DFT results

According to ωB97M-V/SMD//B3LYP-D4, the wet chemical oxidation of the Ge-S bond in GeS2 (cluster model GeH2(OH)-SGeH3) by aqueous Br2 (with 3 extra water molecules treated explicitly, 1 mol L⁻¹ etchant, oxidation via a multistep mechanism) (remark: this method missed its lab check; the vibrations don't confirm a saddle) has a Gibbs energy of the second transition state relative to the separated reactants (Ge-O forms and Ge-S breaks, 25 °C) of 31.2 kJ/mol.

At the ωB97M-V/C-PCM//B3LYP-D4 level, the aqueous cleavage of the Hf-N bond of Hf(NH2)3-NHHf(NH2)3 (a cluster model of a nitrogen-rich nitride of Hf) by HCl (3 further explicit waters, etchant at 1 mol/L, its parts already together, a path on which the metal first binds the new group) (remark: this method missed its lab check; no saddle was found, so a constrained structure stands in for it; includes the metal's uptake of water; the metal may hold too few waters; forms with a further bridge, which can be much lower, were left out) shows a Gibbs free energy of TS2 (Hf–N bond cleavage) relative to the separated reactants at 25 °C of -384.9 kJ/mol.

According to ωB97M-V/SMD//B3LYP-D4, the aqueous Sc(OH)2(H2O)-NHSc(OH)2(H2O) + HF + H3O⁺ reaction (Sc–N cleavage, ScN cluster model) (reactants plus 3 explicit H2O, preformed etchant complex conc. 1 M, incoming group attaches to the metal first) (remark: this method missed its lab check; no saddle was found, so a constrained structure stands in for it; includes the metal's uptake of water; the metal may hold too few waters; forms with a further bridge, which can be much lower, were left out) has a Gibbs free energy of TS2 (Sc–N bond cleavage) relative to the separated reactants at 25 °C of -118.7 kJ/mol.

According to ωB97M-V/C-PCM//B3LYP-D4, splitting of SiF3–CH3 (a cluster mimicking low-k organosilica) at the Si–C bond by F⁻ in water (1 further explicit water, etchant at 1 mol/L, associative path) (remark: this method missed its lab check; the vibrations don't confirm a saddle; with so few waters the separated reactants lie too high, so the etchant seems too reactive) has a Gibbs energy of the Si–O bond-forming transition state (TS2) at 25 °C measured from the reactants at infinite separation of -14.6 kJ/mol.

At the r2SCAN-D4/SMD//B3LYP-D4 level, the aqueous cleavage of the Ge-Ge bond of GeF3-GeH3 (a cluster model of germanium) by water (3 further explicit waters, in pure water, associative path) (remark: this method missed its lab check; in ωB97M-V/SMD it lies below a neighboring minimum, so is no barrier from that side) shows a Gibbs energy of the Ge–O bond-forming transition state (TS2) at 25 °C measured from the reactants at infinite separation of 22.4 kJ/mol.

At the r2SCAN-D4/SMD//B3LYP-D4 level, aqueous-phase germanium–oxygen bond cleavage by HF in germanium modeled as the GeH(GeH3)2–OH cluster (extra explicit waters: 3, etchant: 1 M, mechanism: associative) (remark: this method missed its lab check; no saddle was found, so a constrained structure stands in for it; in ωB97M-V/SMD it lies below a neighboring minimum, so is no barrier from that side) shows a Gibbs free energy of TS2 (Ge–O bond cleavage) relative to the separated reactants at 25 °C of 16.5 kJ/mol.

According to ωB97M-V/SMD//B3LYP-D4, the aqueous oxidation of the Si-H bond of Si(OH)-H on an edge of a ten-atom cage cut from silicon and capped with H, as on a (100) face (a cluster model of silicon) by HO2⁻ (with 3 extra water molecules treated explicitly, 1 mol L⁻¹ etchant, oxidation via a multistep mechanism) (remark: this method missed its lab check; probably too high, as this functional overestimates saddles with a long O-O bond) has a free energy of the second transition state (H–O bond forming, Si–H and O–O bonds breaking, hydrogen transfer) with respect to the isolated reactants at 25 °C of 49.0 kJ/mol.

At the ωB97M-V/SMD//B3LYP-D4 level, Si-N bond breaking by acid hydrolysis (H3O⁺ in water, Si3N4 cluster model Si(NH2)F2-NHSiH3) (extra explicit waters: 3, etchant: 1 M, mechanism: associative) (remark: this method missed its lab check; in ωB97M-V/SMD it lies below a neighboring minimum, so is no barrier from that side) shows a G_rel of the 2nd TS (H transfer, 25 °C, reference: reactants at infinite separation) of -10.5 kJ/mol.